First-principles data

According to r2SCAN meta-GGA, monoclinic TiRhLaBaO6 in P2_1/m has an atomic volume of 12 Å^3/atom.

At the r2SCAN+rVV10 level, NaNbSiSb in P4/nmm shows an atomic volume of 22 Å^3/atom.

At the r2SCAN meta-GGA level, trigonal TaSm2C2N in P-3m1 shows an atomic volume of 14 Å^3/atom.

At the r2SCAN meta-GGA level, MgScReN4 in Imma shows an atomic volume of 12 Å^3/atom.